Crystal  Symmetry  System  Theory  Remark  Result
zinc blende InP  F-43m  C_P-Hᵢ pair, charge 0, C3v symmetry, local vibrational mode: the 4th highest of 4  DFT (r2SCAN)  -  harmonic wavenumber 410 cm-1; harmonic wavenumber (D in place of the defect's H) 398 cm-1; harmonic wavenumber (¹³C in place of ¹²C at the defect's C) 398 cm-1
amorphous SiO₂ surface with 4.1 OH groups per nm²  -  band of the bend of OH bonded to Si (mixed with the Si-O stretch of OH bonded to Si; motion of the slab's own bonds; the lower in wavenumber of 2 such; one mode per cell) at the reacting site before the step O-H* + SiPh(OMe)3 → O-SiPh(OMe)2* + MeOH, 1.5 nm² cell  DFT-PBEsol  such values missed their lab check in r2SCAN+rVV10; one small patch, and a learned potential made the glass; less sure, as it couples to atoms that were held  harmonic wavenumber 812 cm-1
hydroxylated monoclinic HfO2(-111), with 2.3 terminal OH and 2.3 bridging OH per nm²  -  band of the rock of CH3 bonded to Si (mixed with the antisymmetric Si-C stretch of CH3 bonded to Si; the 3rd highest in wavenumber of 3 such; 3 modes per cell) at the reacting site after the step O-H* + SiMe3(NMe2) → O-SiMe3* + HNMe2, 1.3 nm² cell  r²SCAN+rVV10  such values missed their lab check in r2SCAN+rVV10; the product may have lower forms  harmonic wavenumber (intensity-weighted mean) 682 cm-1; harmonic wavenumber with D in place of H 558 cm-1
monoclinic ZrO₂  P2₁/c  Cᵢ defect, charge +2, C1 symmetry, local vibrational mode: the highest of 3  HSE06 at r²SCAN's lattice  its lab check passed, but had no case like this  harmonic wavenumber 1333 cm-1